Calculated properties

## AgCuTl2S4 (I-42m), +3.6% biaxial strain in the (001) plane, other dimensions held
TPSSh results
theoretical bandgap: 0.2 eV

## Ti4PtAg (P4/mmm)
BEEF-vdW results
theoretical bandgap: 0.0 eV

## Zr2Te3SeCl4 (Cm, #8), under +1.5% shear between [100] and [010]
DFT-HSE06 results
remark: doubtful: two programs disagree under PBEsol
theoretical bandgap: 1.7 eV

## LiAgB2Se4 (I-4), on the lattice of LiAgB2S4
DFT-HSE06 results
theoretical bandgap: 2.3 eV

## Ti4WRu3 (P4/mmm), on the lattice of Ti4WCo3
DFT-HSE06 results
theoretical bandgap: 0.0 eV

## In3NAsSb (P3m1, #156)
optB86b-vdW results
theoretical bandgap: 0.0 eV

## Ti4WMo3C4 (R3m)
DFT-HSE06 results
theoretical bandgap: 0.0 eV

## Zr3C2N (I4/mmm)
DFT-HSE06 results
theoretical bandgap: 0.0 eV

## InPdTi6 (Pm-3, #200)
DFT-r2SCAN results
theoretical bandgap: 0.0 eV

## Si4GeSn3 (Cmm2), +4.5% biaxial strain in the (001) plane
DFT (LDA) results
theoretical bandgap: 0.0 eV

## SnPb6S7 (R-3m, #166)
DFT-HSE06 results
theoretical bandgap: 0.6 eV

## MoO3-II, +1.5% (001) biaxial strain
TASK results
theoretical bandgap: 2.9 eV
experimental value: unstrained MoO3 (Pnma): band gap 2.9 eV

## WZn2Ga (P4/mmm)
DFT-PBEsol results
theoretical bandgap: 0.0 eV

## Sc4As3Se (Cmmm, #65), same cell size and shape as Sc4Sb3Se
r2SCAN+SOC results
theoretical bandgap: 0.0 eV

## CuHg2AlSe4 (I-42m)
TPSSh results
theoretical bandgap: 0.6 eV

## Ga3Sc5N8 (R-3m, #166)
BEEF-vdW results
theoretical bandgap: 0.9 eV

## LuCuO2 (R-3m), +2% biaxial strain in the (10-10) plane
DFT-HSE06 results
theoretical bandgap: 3.6 eV

## TiMo2Se6 (C2/m, #12), same cell size and shape as Zr2TiSe6
MS-B86bl results
theoretical bandgap: 0.0 eV

## AlGaBAs3 (P3m1, #156), +3% (0001) biaxial strain, out-of-plane dimension fixed
SCAN results
theoretical bandgap: 0.3 eV

## Sn6Cu3NiCo2 (R-3, #148), at 12 GPa
DFT-HSE06 results
theoretical bandgap: 0.0 eV

## EuRhSi (P4/nmm)
DFT-HSE06 results
remark: doubtful: it relaxed to a cell whose proportions differ from the given one's by over 8%
theoretical bandgap: 0.0 eV

## SnYSb2 (P4/mmm, #123)
DFT-HSE06 results
theoretical bandgap: 0.0 eV

## AlSiTe (C2/m)
DFT-HSE06 results
theoretical bandgap: 1.5 eV

## CoNiS2 (P-4m2, #115), +1.5% uniaxial deformation along [100], cell otherwise fixed
mBEEF results
theoretical bandgap: 0.0 eV